Computed values

WMo2S5Te (space group P3m1, trigonal), neutral missing sulfur atom (VS) (site 1 of 5), 36-atom supercell, referenced to the pure elements; rVV10; formation enthalpy: 3.11 eV